Simulation summary

According to HSE06 + spin-orbit coupling, positive charge carriers (holes) in HgCdS$_{2}$ [R3m] has a thermopower S with 1e+18 carriers/cm³ at 900 K of 706 μV K⁻¹, a thermopower S with 1e+19 carriers/cm³ at 900 K of 519 μV K⁻¹, a thermopower S with 1e+20 carriers/cm³ at 900 K of 323 μV K⁻¹ and a thermopower S with 1e+21 carriers/cm³ at 900 K of 144 μV K⁻¹.

According to HSE06 + spin-orbit coupling, positive charge carriers (holes) in As$_{2}$Se$_{2}$S [R3m] has a thermopower S with 1e+18 carriers/cm³ at 900 K of 490 μV K⁻¹, a thermopower S with 1e+19 carriers/cm³ at 900 K of 535 μV K⁻¹, a thermopower S with 1e+20 carriers/cm³ at 900 K of 342 μV K⁻¹ and a thermopower S with 1e+21 carriers/cm³ at 900 K of 154 μV K⁻¹.

At the HSE06 + spin-orbit coupling level, mobile electrons in Na$_{2}$S$_{5}$ (sodium pentasulfide) [Pnma] shows a thermopower S with 1e+18 carriers/cm³ at 900 K of -766 μV K⁻¹, a thermopower S with 1e+19 carriers/cm³ at 900 K of -568 μV K⁻¹, a thermopower S with 1e+20 carriers/cm³ at 900 K of -370 μV K⁻¹ and a thermopower S with 1e+21 carriers/cm³ at 900 K of -172 μV K⁻¹.

At the HSE06 + spin-orbit coupling level, positive charge carriers (holes) in half-Heusler zirconium nickel tin shows a thermopower S with 1e+18 carriers/cm³ at 900 K of -102 μV K⁻¹, a thermopower S with 1e+19 carriers/cm³ at 900 K of 156 μV K⁻¹, a thermopower S with 1e+20 carriers/cm³ at 900 K of 325 μV K⁻¹ and a thermopower S with 1e+21 carriers/cm³ at 900 K of 149 μV K⁻¹.